orthorhombic Ta4Si3Ge [Cmmm, No. 65] was studied in PET-OMAD-S (machine-learned potential), where its G_Hill equals 63.23 GPa and its isotropic Young's modulus in the Voigt–Reuss–Hill (VRH) scheme equals 169.8 GPa.

orthorhombic NbWCN [Pmm2, No. 25] was studied in PET-OMat-S (machine-learned potential), where its atomic volume equals 11 Å³ per atom.